Calculated properties

Calculations on a free-standing (111) film of 5 cation layers cut from monoclinic (P21/c) Hf0.5Zr0.5O2 (Hf and Zr in alternate planes, with 1 × (O replaced by 2 F) on each face per 49 Å² cell) with r2SCAN+rVV10 (remark: not checked against measurements; the k-mesh can miss a band edge) yield an ionisation energy (face with the higher vacuum level) of 7.88 eV, an ionisation energy (face with the lower vacuum level) of 7.85 eV, an electron affinity (face with the higher vacuum level) of 3.57 eV, an electron affinity (face with the lower vacuum level) of 3.54 eV and a computed band gap (counting any surface states) of 4.31 eV.
Calculations on the Pt_Ga defect in wurtzite GaN (P63mc, No. 186) (ground-state structure at each charge state q) with r2SCAN (remark: not checked against measurements) yield a lowest principal value of the elastic dipole (positive if it expands the crystal) (charge 0) of 7.1 eV, a middle principal value of the elastic dipole (positive if it expands the crystal) (charge 0) of 7.1 eV and a highest principal value of the elastic dipole (positive if it expands the crystal) (charge 0) of 8.5 eV.
Calculations on the O–Bi pair (neutral atoms, isolated) (lowest potential curve found, separated-atom asymptote set to zero) with scalar-relativistic CCSD(T) (remark: not checked against measurements) yield an interaction energy (0.35 Å apart) of 2848.8 eV, an interaction energy (0.4 Å apart) of 2004.7 eV, an interaction energy (0.45 Å apart) of 1450.3 eV, an interaction energy (0.5 Å apart) of 1067.3 eV, an interaction energy (0.6 Å apart) of 599.2 eV and an interaction energy (0.7 Å apart) of 352.0 eV.
Calculations on the Ti_Hf defect in monoclinic HfO2 (charge state -1, total spin 1/2, approximate point group C1) with DD-PBE0 on HSE06 geometries yield a net spin on all the Hf atoms of 0.02 electrons, a net spin on all the O atoms of 0.08 electrons and a net spin on all the Ti atoms of 0.90 electrons.